According to r²SCAN+rVV10, an originally bare rutile-type TiO2(110) slab with 0.9 O nm⁻² removed and 2 Cl added in place of each (cell area 1.15 nm²) (remark: a rebuilt layer, which a real surface needn't reach; from a provisional projection; sensitive to the slab's thickness) has a mean Cl-Ti ICOHP (added Cl bonded to 2 Ti) of -2.67 eV and a mean Cl-Ti bond order ICOBI (added Cl bonded to 2 Ti) of 0.44.